Computed values

crystal; space group; case; functional; remark; result; experiment
Ba₂GaSe (001) surface; Cmcm; 9.1 Å thick; HSE06; doubtful: this k-mesh is coarse for a metal; electron work function 2.07 eV; -
Mg3Y3IrPt2; P-62m; (10-10) surface, 6.3 Å film; LDA; doubtful: it includes the strain energy of another functional's geometry; specific surface energy 1.55 J m⁻²; -
wurtzite MgTe; -; Hf-on-Mg substitution, 1 of 18 replaced; DSH; -; "calculated widest gap in the density of states around E_F 2.276 eV; calculated occupied-unoccupied gap 1.608 eV; total magnetization of the cell 2 μB; largest on-site spin moment 1.219 μB"; undoped MgTe (β, wurtzite, P63mc): band gap = 3.49 eV (direct)
Ba₂ZnBi₂; C2/c; S-on-Bi substitution, 1 of 12 replaced; r2SCAN; -; "calculated widest gap in the density of states around E_F 0.426 eV; calculated occupied-unoccupied gap 0.000 eV"; -